Calculated properties

formula	space group	case	functional	remark	surface energy γ [J m-2]
(112)-oriented CuAu-ordered GaAlAs₂ surface	P4̄m2, No. 115	-	r2SCAN+rVV10	-	0.92
Sr2Sb2O7	Imma	(100) surface	r2SCAN meta-GGA	may be polar	1.47
(011̄3)-oriented HgSbAs surface	P3m1, No. 156	-	r2SCAN+rVV10	-	0.40
PdTe (palladium monotelluride)	P4₂/m, No. 84	(100) surface plane	r2SCAN meta-GGA	perhaps lowered by a distortion	0.68
(001)-oriented CsBaI₃ surface	Pnma, No. 62	-	r2SCAN+rVV10	-	0.21
(010)-oriented FePtSb₄ surface	P2₁/c, No. 14	-	r2SCAN meta-GGA	-	0.94
(210)-oriented HfIrSi surface	Pnma, No. 62	-	r2SCAN meta-GGA	-	2.20
(111)-oriented Y₂MgNi₂ surface	P4/mbm, No. 127	no spin	r2SCAN meta-GGA	-	1.31
CdIn4As4Se	R3m	(11-23) surface	r2SCAN meta-GGA	-	0.63
(110)-oriented Fe₅GaAl₄ surface	P4/mmm, No. 123	-	r2SCAN meta-GGA	-	1.81
(512̄)-oriented AgCdInPo₃ surface	Cm, No. 8	-	r2SCAN meta-GGA	-	0.23
(100)-oriented TiNb₂ surface	C2/m, No. 12	-	r2SCAN meta-GGA	-	2.01
(101)-oriented LiAgGa₂Te₄ surface	I4̄, No. 82	-	r2SCAN+rVV10	-	0.44
NbTe3	P21/m	(201) surface	rev-vdW-DF2	-	0.19
SrPbO₃ (strontium plumbate)	P1̄, No. 2	(010) surface plane	r2SCAN meta-GGA	-	0.72
emplectite (BiCuS₂)	-	(013) surface plane	r2SCAN+rVV10	-	0.48